DFT results

GdTe3, Se_Te (6-fold site) in a sheet, 1/24 substitution
functional: PBEsol
density of states within about 0.4 eV of the Fermi level: 0.329 states/eV per atom
net spin moment of the cell: 55.53 μB
largest spin moment on one atom: 6.972 μB

LaZn2GaGe (P4/nmm)
functional: BLYP
density of states within about 0.4 eV of the Fermi level: 0.258 states/eV per atom

Co6FeP4 (P-6m2)
functional: HSE03
remark: not the ground state
density of states within about 0.4 eV of the Fermi level: 0.232 states/eV per atom
spin polarisation near the Fermi level: 14.46 %
largest spin moment on one atom: 3.263 μB

Al8Mn4Sc (I4/mmm)
functional: LDA
density of states within about 0.4 eV of the Fermi level: 0.679 states/eV per atom

La8GeSe4S3 (R-3m), Br_Se (site 2 of 2), dopant: Br, 25%
functional: PBEsol+D3(BJ)
density of states within about 0.4 eV of the Fermi level: 0.496 states/eV per atom

AlAuTi (I4mm), In_Al, 1/9 substitution
functional: r2SCAN
density of states within about 0.4 eV of the Fermi level: 0.567 states/eV per atom

AlAgCu4Co2 (Pmm2)
functional: r2SCAN
density of states within about 0.4 eV of the Fermi level: 0.405 states/eV per atom
largest spin moment on one atom: 1.828 μB

In6AsSb5 (P-1), S_Sb (site 3 of 3), 1/10 substitution
functional: HISS
density of states within about 0.4 eV of the Fermi level: 0.398 states/eV per atom

cubic perovskite SrFeO3 (Pm-3m), Cu substituting for Fe, 1 in 8
functional: r2SCAN
remark: doubtful
density of states within about 0.4 eV of the Fermi level: 0.152 states/eV per atom
spin polarisation near the Fermi level: 16.54 %
net spin moment of the cell: 25.15 μB
largest spin moment on one atom: 3.240 μB

V2Cr3 (I4/mmm)
functional: HISS
density of states within about 0.4 eV of the Fermi level: 0.531 states/eV per atom

GaV2C (P63/mmc), Sb_Ga, 1/8 substitution
functional: HSE06
density of states within about 0.4 eV of the Fermi level: 0.419 states/eV per atom

Sn2Ge7C3 (Cm), V_Ge^0 (site 1 of 7), periodic cell with 48 atoms
functional: HSE06
density of states within about 0.4 eV of the Fermi level: 0.135 states/eV per atom

Mo2ZrN3 (P63/mcm), B_N, dopant: B, 5.56%
functional: HSE06
density of states within about 0.4 eV of the Fermi level: 0.338 states/eV per atom

PdTi2Si2 (C2/m)
functional: r²SCAN+SOC
density of states within about 0.4 eV of the Fermi level: 0.575 states/eV per atom

A15 Nb3Al (Pm-3n), Co substituting for Nb, 1 in 24
functional: HSE06
density of states within about 0.4 eV of the Fermi level: 0.829 states/eV per atom

PuSrO4 (R-3m)
functional: PBEsol
remark: doubtful
density of states within about 0.4 eV of the Fermi level: 0.634 states/eV per atom
spin polarisation near the Fermi level: 100 %

VNbTi (P4/nmm), v_V^0, periodic cell with 24 atoms
functional: r²SCAN+D3(BJ)-ATM
density of states within about 0.4 eV of the Fermi level: 1.358 states/eV per atom

Hf2Al2Si2C5 (R3m), neutral Si-on-Al antisite (3-fold site), 44-atom cell
functional: OFR2
density of states within about 0.4 eV of the Fermi level: 0.184 states/eV per atom

Ni5GaBi (P4/mmm)
functional: r²SCAN+SOC
density of states within about 0.4 eV of the Fermi level: 0.680 states/eV per atom

ScCu9In2 (C2/m), neutral Cu-on-In antisite, 36-atom cell
functional: BEEF-vdW
density of states within about 0.4 eV of the Fermi level: 0.474 states/eV per atom

Cu4ScLa (P6/mmm)
functional: BEEF-vdW
density of states within about 0.4 eV of the Fermi level: 0.738 states/eV per atom

Sn3AlZn4Sr2 (P-4m2)
functional: HSE06
remark: doubtful
density of states within about 0.4 eV of the Fermi level: 0.167 states/eV per atom

Pd3Hf (R-3m)
functional: HSE06
density of states within about 0.4 eV of the Fermi level: 0.172 states/eV per atom

Cu2PdLa5 (Fmmm), Au_Pd, 1/4 substitution
functional: PBEsol
density of states within about 0.4 eV of the Fermi level: 1.264 states/eV per atom

ZrN (I4/mmm), neutral B interstitial, under +1.6% of biaxial strain in the (001) plane, 32-atom cell
functional: optB88-vdW
density of states within about 0.4 eV of the Fermi level: 0.292 states/eV per atom

CoRu3Sc2 (R-3m), Sc_Ru^0, periodic cell with 24 atoms
functional: optPBE-vdW
density of states within about 0.4 eV of the Fermi level: 1.018 states/eV per atom
spin polarisation near the Fermi level: -12.58 %
net spin moment of the cell: 2.118 μB
largest spin moment on one atom: 0.669 μB

μ-Ni6Ta7
functional: HSE06
density of states within about 0.4 eV of the Fermi level: 0.624 states/eV per atom

Hf6CN2 (P-31m)
functional: optB88-vdW
density of states within about 0.4 eV of the Fermi level: 0.713 states/eV per atom

fluorite-type Sn2Pt
functional: BEEF-vdW
density of states within about 0.4 eV of the Fermi level: 0.404 states/eV per atom

Li4Cu (I4/m)
functional: r2SCAN
density of states within about 0.4 eV of the Fermi level: 0.362 states/eV per atom

YSb4Te7 (P-3m1), Nb substituting for Sb (6-fold site), 1 in 12
functional: HSE06+D3(BJ)
density of states within about 0.4 eV of the Fermi level: 0.458 states/eV per atom

Sc4MoAl3 (I4/mmm), neutral Sc-on-Al antisite (8-fold site), 32-atom cell
functional: r²SCAN+SOC
density of states within about 0.4 eV of the Fermi level: 0.593 states/eV per atom